Calculated properties

gas-phase ligand exchange Ni(acac)2 + Si2H6 → NiH(acac) + CH3C(O)CHC(CH3)OSiH2SiH3, acac: acetylacetonate by ωB97X-D3(BJ) (remark: a ground state's spin is unsure) -> Ni-O distance (reacting bond in the first reactant) 1.93 Å, Ni-O Mayer bond order (reacting bond in the first reactant) 1.03, Hirshfeld charge on the Ni in the first reactant 0.42 e